1. Pd8Ga2Ge (Immm), (010) surface, 10.5 Å film: hybrid DFT (HSE06) density of states within about 0.2 eV of the Fermi level 0.287 states/eV per atom
2. Hf₂TiCrC₄ (C2/m, monoclinic): DFT (PBEsol) density of states within about 0.2 eV of the Fermi level 0.401 states/eV per atom, spin polarisation near the Fermi level 41.87 %, shear modulus (Hill average) 179.7 GPa, Young's modulus (Hill average) 435.4 GPa, largest spin moment on one atom 1.295 μB, Poisson's ratio (Hill average) 0.212
3. Sn₂HgBi₂ (100) (P4/mbm, tetragonal), 12.9 Å film: HISS+SOC density of states within about 0.2 eV of the Fermi level 0.264 states/eV per atom
4. PoSe₃ (001) (Im3̄m, cubic), 8.8 Å film: DFT (PBEsol) density of states within about 0.2 eV of the Fermi level 0.702 states/eV per atom
5. TiNb3CN3 (R3m), (11-20) surface, 7.7 Å film: DFT (PBEsol) density of states within about 0.2 eV of the Fermi level 0.414 states/eV per atom
6. YRuSb₂ (P4/nmm, tetragonal): DFT (LDA) density of states within about 0.2 eV of the Fermi level 0.414 states/eV per atom
7. VNi₂Te₃ (P2₁/m, monoclinic), freestanding sheet, 2 layers: HSE06+D3(BJ) density of states within about 0.2 eV of the Fermi level 0.299 states/eV per atom
8. WGe₂, film, in (101) orientation,, about 12 Å thick, with As for the outermost Ge: DFT (r2SCAN) density of states within about 0.2 eV of the Fermi level 0.277 states/eV per atom
9. SiTe (R3̄m, rhombohedral), freestanding sheet, 1 layer: rev-vdW-DF2 density of states within about 0.2 eV of the Fermi level 0.170 states/eV per atom
10. Au₂Cu, film, in (001) orientation,, about 11 Å thick, with Ag for the outermost Au: OFR2 (remark: doubtful) density of states within about 0.2 eV of the Fermi level 0.285 states/eV per atom
11. CoCr2Se4 (C2/m), (110) surface, 6.8 Å film: r²SCAN+rVV10 density of states within about 0.2 eV of the Fermi level 0.273 states/eV per atom, spin polarisation near the Fermi level 88.73 %, largest spin moment on one atom 3.147 μB
12. TiTaSn (001) (I4/mmm, tetragonal), 7.3 Å film: DFT (PBEsol) density of states within about 0.2 eV of the Fermi level 0.735 states/eV per atom
13. TiSnSe₂Te₂ (P2/m, monoclinic), freestanding sheet, 2 layers: HSE03+SOC (remark: doubtful: the k-mesh, or the interpolation on it, may be too coarse) density of states within about 0.2 eV of the Fermi level 0.216 states/eV per atom
14. BaYBi (100) (I4/mmm, tetragonal), 9.8 Å film: DFT (PBEsol) density of states within about 0.2 eV of the Fermi level 1.257 states/eV per atom
15. IrRh2In4 (R-3m): DFT (PBEsol) density of states within about 0.2 eV of the Fermi level 0.507 states/eV per atom, shear modulus (Hill average) 56.06 GPa, Young's modulus (Hill average) 149.2 GPa, elastic constant C11 235.0 GPa, elastic constant C12 119.5 GPa, elastic constant C13 94.19 GPa
16. SrMg2AuGa (I4mm): DFT (PBEsol) density of states within about 0.2 eV of the Fermi level 0.620 states/eV per atom